First-principles data

- a-InGaO (In:Ga = 1:2), O atom (bonded to 2 In and 1 Ga; 2.80 Å from the defect) at an O vacancy holding one H (charge +1; as H on metal; the missing O was bonded to 3 Ga; nearest metals Ga at 1.6 Å, Ga at 2.8 Å, Ga at 2.9 Å, In at 3.1 Å and Ga at 3.5 Å): LAK on r²SCAN geometries (remark: such values missed their lab check; a learned potential made the glass; the sign means little, as η is near 1) C_Q(¹⁷O) -3.82 MHz